Within SG4, LiNbO3-type magnesium titanium trioxide is found to have a CBM effective mass of 1.90 m₀.